Computed values

Task: estimate the PBE+D3(BJ) result for a 2D sheet of Mo$_3$S$_4$Te$_2$ (space group Cm, #8) (2 layers).
Answer: energy of cleavage 0.67 J m-2